| formula | space group | system | functional | result |
|---|---|---|---|---|
| rammelsbergite (NiAs2) | #58 | (100) surface, t_film = 11.8 Å | DFT-PBEsol | avg. NN distance rNN 2.295 angstrom; slab thickness between the outermost nuclei 11.25 angstrom; min. internuclear distance 2.246 angstrom |
| (110) TiTaC2 surface | #123 | t_film = 11.0 Å | DFT-PBE | avg. NN distance rNN 2.134 angstrom; slab thickness between the outermost nuclei 8.896 angstrom; min. internuclear distance 2.059 angstrom |
| BiSbSe3 | #160 | two-dimensional structure, 3-layer slab | PBE+D3(BJ) | avg. NN distance rNN 2.863 angstrom; thickness between the outermost atoms 25.86 angstrom; mean interlayer d-spacing 9.458 angstrom |
| rock-salt HfN | Fm-3m | (110) surface, 9.5 Å film | DFT-PBEsol | avg. NN distance rNN 2.182 angstrom; slab thickness between the outermost nuclei 7.794 angstrom; min. internuclear distance 2.138 angstrom |
| FeB | I41/amd | (110) surface, 5.1 Å film | DFT-PBEsol | avg. NN distance rNN 1.918 angstrom; slab thickness between the outermost nuclei 4.072 angstrom; min. internuclear distance 1.766 angstrom |
| PtCrSb2 | - | film, in (10-10) orientation,, thickness ~7 Å, As replacing the outermost Sb atoms | DFT-PBEsol | avg. NN distance rNN 2.611 angstrom; thickness between the outermost atoms 5.197 angstrom; distance from a substituted site to the nearest host atom in the film 2.595 angstrom |
| (10-10) Ti2AlC MAX phase surface | - | t_film = 13.3 Å | DFT-PBE | avg. NN distance rNN 2.269 angstrom; slab thickness between the outermost nuclei 11.93 angstrom; min. internuclear distance 2.035 angstrom |
| tetrataenite (NiFe) | - | (110) surface, t_film = 8.9 Å | DFT-PBE | avg. NN distance rNN 2.479 angstrom; slab thickness between the outermost nuclei 7.067 angstrom; min. internuclear distance 2.462 angstrom |
| GaBN2 | P3m1 | (11-20) surface, 8.6 Å film | DFT-r2SCAN | avg. NN distance rNN 1.604 angstrom; slab thickness between the outermost nuclei 7.524 angstrom; min. internuclear distance 1.437 angstrom |
| (100) PtNiSi2 surface | #31 | t_film = 3.5 Å | DFT-PBEsol | avg. NN distance rNN 2.357 angstrom; slab thickness between the outermost nuclei 2.608 angstrom; min. internuclear distance 2.356 angstrom |
| (11-20) InGaAlN3 surface | #156 | t_film = 4.9 Å | DFT-PBE | avg. NN distance rNN 1.902 angstrom; slab thickness between the outermost nuclei 3.704 angstrom; min. internuclear distance 1.815 angstrom |
| (010) In2GaAsSb2 surface | #44 | t_film = 13.3 Å | DFT-r2SCAN | avg. NN distance rNN 2.635 angstrom; slab thickness between the outermost nuclei 11.49 angstrom; min. internuclear distance 2.581 angstrom |
| As | #64 | two-dimensional structure, 3-layer slab | PBE+D3(BJ) | avg. NN distance rNN 2.482 angstrom; thickness between the outermost atoms 13.24 angstrom; mean interlayer d-spacing 5.406 angstrom |
| HfZrO4 | I-4m2 | (100) surface, 4.0 Å film | DFT-PBEsol | avg. NN distance rNN 1.995 angstrom; slab thickness between the outermost nuclei 3.845 angstrom; min. internuclear distance 1.940 angstrom |
| CuPbO2 | #99 | two-dimensional structure, 2-layer slab | rev-vdW-DF2 | avg. NN distance rNN 2.054 angstrom; thickness between the outermost atoms 5.946 angstrom; mean interlayer d-spacing 4.310 angstrom |
| In2SeS | P3m1 | sheet, 2 layers | PBE+D3(BJ) | avg. NN distance rNN 2.599 angstrom; thickness between the outermost atoms 13.48 angstrom; mean interlayer d-spacing 8.203 angstrom |
| (11-20) SrMg2Bi2 surface | #164 | t_film = 4.8 Å | DFT-PBEsol | avg. NN distance rNN 2.968 angstrom; slab thickness between the outermost nuclei 2.804 angstrom; min. internuclear distance 2.877 angstrom |
| 2H-SnS2 | - | two-dimensional structure, 4-layer slab | PBE+D3(BJ) | avg. NN distance rNN 2.584 angstrom; thickness between the outermost atoms 20.47 angstrom; mean interlayer d-spacing 5.834 angstrom |
| (010) MnP-type PtGe surface | - | t_film = 3.7 Å | DFT-PBEsol | avg. NN distance rNN 2.532 angstrom; slab thickness between the outermost nuclei 2.851 angstrom; min. internuclear distance 2.532 angstrom |
| MgS | - | film, in (001) orientation,, thickness ~10 Å, Zn replacing the outermost Mg atoms | DFT-PBE | avg. NN distance rNN 2.488 angstrom; thickness between the outermost atoms 7.947 angstrom; distance from a substituted site to the nearest host atom in the film 2.428 angstrom |
| (11-20) YAlO3 surface | #167 | t_film = 8.0 Å | DFT-PBE | avg. NN distance rNN 1.945 angstrom; slab thickness between the outermost nuclei 7.201 angstrom; min. internuclear distance 1.836 angstrom |
| AlBN2 | R3m | (11-20) surface, 5.7 Å film | DFT-PBE | avg. NN distance rNN 1.588 angstrom; slab thickness between the outermost nuclei 5.005 angstrom; min. internuclear distance 1.435 angstrom |
| GeSiO4 | I41md | (110) surface, 4.3 Å film | DFT-PBEsol | avg. NN distance rNN 1.743 angstrom; slab thickness between the outermost nuclei 4.014 angstrom; min. internuclear distance 1.705 angstrom |
| (110) NbAs surface | #109 | t_film = 4.9 Å | DFT-PBEsol | avg. NN distance rNN 2.583 angstrom; slab thickness between the outermost nuclei 3.976 angstrom; min. internuclear distance 2.562 angstrom |
| 2H-WTe2 | #194 | two-dimensional structure, 2-layer slab | rev-vdW-DF2 | avg. NN distance rNN 2.742 angstrom; thickness between the outermost atoms 10.72 angstrom; mean interlayer d-spacing 7.073 angstrom |
| periclase (MgO) | - | (001) surface, t_film = 6.2 Å | DFT (LDA) | avg. NN distance rNN 2.073 angstrom; slab thickness between the outermost nuclei 4.209 angstrom; min. internuclear distance 2.065 angstrom |
| (10-10) InAlO3 surface | #194 | t_film = 11.3 Å | DFT-PBEsol | avg. NN distance rNN 1.912 angstrom; slab thickness between the outermost nuclei 10.53 angstrom; min. internuclear distance 1.749 angstrom |
| rutile GeO2 | P42/mnm | (100) surface, 4.4 Å film | DFT-PBEsol | avg. NN distance rNN 1.821 angstrom; slab thickness between the outermost nuclei 4.108 angstrom; min. internuclear distance 1.819 angstrom |
| (11-20) AgInSe2 surface | #156 | t_film = 8.6 Å | DFT-PBEsol | avg. NN distance rNN 2.554 angstrom; slab thickness between the outermost nuclei 7.532 angstrom; min. internuclear distance 2.479 angstrom |
| (110) RuNiAl2 surface | #123 | t_film = 4.2 Å | DFT-PBEsol | avg. NN distance rNN 2.467 angstrom; slab thickness between the outermost nuclei 2.135 angstrom; min. internuclear distance 2.445 angstrom |
| WMoS4 | #6 | two-dimensional structure, number of layers: 1 | PBE+D3(BJ) | avg. NN distance rNN 2.405 angstrom; thickness between the outermost atoms 3.143 angstrom; a-axis lattice constant 3.157 angstrom; b 5.469 angstrom |
| (110) CsI surface | #225 | t_film = 13.5 Å | DFT-PBEsol | avg. NN distance rNN 3.753 angstrom; slab thickness between the outermost nuclei 10.70 angstrom; min. internuclear distance 3.721 angstrom |